First-principles data

compound	system	method	remark	reaction threshold energy from thermochemistry at 0 K [eV]
dissociative electron ionisation of an isolated SnH3(NCO) molecule into SnH2(NCO)⁺, atomic hydrogen and 2 outgoing electrons	-	B2GP-PLYP-D3(BJ)//ωB97X-D3(BJ)	not checked against measurements	10.83
gas-phase dissociative ionization e⁻ + GeEtCl2 → GeEtCl + Cl⁺ + 2 e⁻	-	B2GP-PLYP-D3(BJ)//ωB97X-D3(BJ)	not checked against measurements	15.57
the gas-phase dissociative electron attachment e⁻ + Ru(MeCp) → Ru + MeCp⁻	-	B2GP-PLYP-D3(BJ)//ωB97X-D3(BJ)	not checked against measurements; an atom's spin-orbit lowering may be too small	1.76
gas-phase ion-pair formation e⁻ + GaH3(thf) → GaH3⁻ + THF⁺ + e⁻	thf: tetrahydrofuran	PBE0-D3(BJ)//ωB97X-D3(BJ)	not checked against measurements	9.37
gas-phase dissociative electron attachment e⁻ + W(OMe)2 → W(OMe)⁻ + OCH3	-	B2GP-PLYP-D3(BJ)//ωB97X-D3(BJ)	not checked against measurements; a ground state's spin is unsure	4.72
the gas-phase dissociative ionization e⁻ + GeCl3(dmae) → GeCl2(dmae)⁺ + Cl + 2 e⁻	dmae: 2-dimethylaminoethoxo	B2GP-PLYP-D3(BJ)//ωB97X-D3(BJ)	not checked against measurements	9.32
formation of rearranged SiH3O⁺ from Al(OSiH3) by electron impact in the gas phase (other products: Al + 2e⁻)	-	PBE0-D3(BJ)//ωB97X-D3(BJ)	not checked against measurements	11.97
gas-phase ion-pair formation e⁻ + Al(nPr)Cl → AlCl⁻ + nPr⁺ (rearranged) + e⁻	-	PBE0-D3(BJ)//ωB97X-D3(BJ)	not checked against measurements	8.30
the gas-phase dissociative ionization e⁻ + Ni(EtCp) → Ni⁺ + EtCp + 2 e⁻	-	B2GP-PLYP-D3(BJ)//ωB97X-D3(BJ)	not checked against measurements	10.43
the gas-phase ion-pair formation e⁻ + Si(NEtMe)(OMe)3 → Si(NEtMe)(OMe)2⁺ + OCH3⁻ + e⁻	-	PBE0-D3(BJ)//ωB97X-D3(BJ)	not checked against measurements	9.22
gas-phase dissociative electron attachment e⁻ + SiH2(iPr) → SiH(iPr)⁻ + H	-	B2GP-PLYP-D3(BJ)//ωB97X-D3(BJ)	not checked against measurements	2.07
the gas-phase dissociative electron attachment e⁻ + Si(nPr)Cl2 → Si(nPr)Cl⁻ + Cl	-	B2GP-PLYP-D3(BJ)//ωB97X-D3(BJ)	not checked against measurements	2.50
the gas-phase dissociative ionization e⁻ + AuMe(PMe3) → Au(PMe3) + CH3⁺ + 2 e⁻	-	PBE0-D3(BJ)//ωB97X-D3(BJ)	not checked against measurements	13.18
appearance of Cl⁺ from gaseous RhHCl under electron impact (co-products: RhH + 2 e⁻)	-	CCSD(T)//ωB97X-D3(BJ)	not checked against measurements	16.09
gas-phase dissociative electron attachment e⁻ + Mo(NtBu)Cl2 → Mo(NtBu)Cl⁻ + Cl	-	r2SCAN-D4//ωB97X-D3(BJ)	not checked against measurements	3.37
the gas-phase dissociative ionization e⁻ + SiF2(OSiH3) → SiF2⁺ + SiH3O + 2 e⁻	-	PBE0-D3(BJ)//ωB97X-D3(BJ)	not checked against measurements	14.25